crystal & system & theory & remark & infrared intensity per cell for polarization perpendicular to the surface [km/mol] \\
\hline
SiO$_{2}$(101) (α-cristobalite, 4.9 single silanols/nm²) & band of the antisymmetric Ru-C stretch of C bonded to O and Ru (one mode per cell) at the reacting site before the step O-Ru(C5H5)(CO)2* + H2O → O-Ru(OH)(CO)2* + CpH (earlier: RuCpEt(CO)2 binds at O-H and loses Et as C2H6), 1.6 nm² supercell & r2SCAN+rVV10 & not checked against measurements & 2.0 \\